DFT results

Crystal & Space group & Theory & Remark & Heat of formation [eV atom⁻¹] & measured \\
\hline
C1 Hf1 Nb1 & Cm & PET-OMat-S (machine-learned potential) & - & -0.59 & - \\
Ge4 Ta4 Ti1 Zr3 & Amm2 & PET-OMat-S (machine-learned potential) & - & -0.59 & - \\
La4 P1 S2 Se1 & I$\bar{4}$m2 & DFT-LDA & doubtful: it includes the strain energy of another functional's geometry & -2.08 & - \\
O3 Pd1 Te1 & P2$_{1}$/m & rVV10 & - & -0.85 & - \\
Ba3 Pt3 Sr1 & R$\bar{3}$ & rev-vdW-DF2 & doubtful: it includes the strain energy of another functional's geometry & -0.72 & - \\
YbCdSn & P-62m & HSE06 hybrid DFT & doubtful: it includes the strain energy of another functional's geometry & -0.53 & - \\
P2 Zn1 & Pna2$_{1}$ & r2SCAN meta-GGA & - & -0.33 & P2 Zn1 (phase not stated): formation enthalpy = -101.7 kJ/mol (298 K) \\
Ag3 La1 Sb2 & P$\bar{3}$m1 & PET-OMat-S (machine-learned potential) & - & -0.42 & - \\
TiIrGe & Pnma & DFT (PBEsol) & - & -0.76 & - \\
Ir1 O4 Ru1 & I4$_{1}$md & r²SCAN+rVV10 & - & -1.12 & - \\
In7As3Sb4 & R3m & BEEF-vdW & doubtful: it includes the strain energy of another functional's geometry & -0.12 & - \\
Cl6 Cs1 Mg1 Tl1 & P312 & DFT (PBEsol) & - & -1.47 & - \\
Al4 In1 N8 Sc3 & Pm & BLYP & doubtful: it includes the strain energy of another functional's geometry & -1.35 & - \\
6H-BaTiO$_{3}$ & - & r²SCAN+D3(BJ)-ATM & - & -3.45 & BaTiO3 (P4mm): formation enthalpy = -1647 kJ/mol (298 K) \\
CaCoNiSi2 & I-4m2 & r2SCAN meta-GGA & - & -0.58 & - \\
Cd5 O1 S4 & I$\bar{4}$m2 & optPBE-vdW & doubtful: it includes the strain energy of another functional's geometry & -0.79 & - \\
Sr2Ni4Mg3Zn3 & Cmmm & r²SCAN-L & - & -0.14 & - \\
Mo2 Nb1 Ta3 & P4/mmm & SG4 & doubtful: it includes the strain energy of another functional's geometry & -0.12 & - \\
Cu21 Ge2 Si1 & Immm & DFT (PBEsol) & - & -0.03 & - \\
Al2 Au1 Ba1 Ge1 & I4mm & HSE06 hybrid DFT & doubtful: it includes the strain energy of another functional's geometry & -0.58 & - \\
Fe1 Mn1 Pt1 Ti1 & F$\bar{4}$3m & PET-OMat-S (machine-learned potential) & - & -0.42 & - \\
Br1 H1 Hf1 Se1 & R3m & r²SCAN+SOC & doubtful: it includes the strain energy of another functional's geometry & -1.30 & - \\
As4 Be1 Ge1 Si1 Zn1 & C2 & DFT (PBEsol) & - & -0.15 & - \\
Al2 Ni1 Tb1 & Cmcm & PET-OMat-S (machine-learned potential) & - & -0.64 & - \\